Simulation summary

compound & case & functional & remark & initial-state In 1s core-level binding energy shift relative to the In average in the defect-free film [eV] & initial-state In 1s core-level binding energy shift relative to the same atom in the defect-free structure [eV] \\
\hline
glassy InGaZnO$_{4}$ & In atom (with a share of the trapped electrons; neighbours O at 2.13, 2.16, 2.16 and 2.37 Å; nearest metal Zn at 2.58 Å; 4.56 Å from the defect) at interstitial H (charge -1; as a hydroxyl; nearest metals Ga at 2.5 Å, Ga at 2.5 Å, Zn at 2.6 Å, Zn at 3.0 Å and In at 3.3 Å) & r2SCAN meta-GGA & not checked against measurements; a learned potential made the glass; it may ionize in a larger cell; metals trap two of the electrons, and in HSE06 such forms are almost never as stable as charge +1; includes a lasting rearrangement of the glass; without the cell's charged background, about 0.2 eV higher per unit of positive charge; with the core hole its sign may differ & -0.26 & -0.86 \\